ωB97X-D3(BJ) gives the pre-reaction complex of the gas-phase ligand exchange HfH3I + BH3 → HfH4 + BH2I (total electron spin 0) a B–I distance (bond formed in the reaction) of 4.30 Å and a Mayer bond order of the B–I bond formed in the reaction of 0.00.
ωB97X-D3(BJ) gives the pre-reaction complex of the gas-phase ligand exchange HfHI3 + BH3 → HfH2I2 + BH2I (total electron spin 0) a B–I distance (bond formed in the reaction) of 4.02 Å and a Mayer bond order of the B–I bond formed in the reaction of 0.00.